Calculations on an extra Re atom in amorphous Ti38B25N37 (relaxed from the largest voids, mean over sites) with r2SCAN (remark: this method missed its lab check; a learned potential made the glass; other atoms move most in some hops; single hops understate the barrier to diffusion) yield an energy barrier of the most facile single hop of 2.08 eV and an E_sol(TS) of the lowest-barrier hop, ref. bulk Re of 3.05 eV.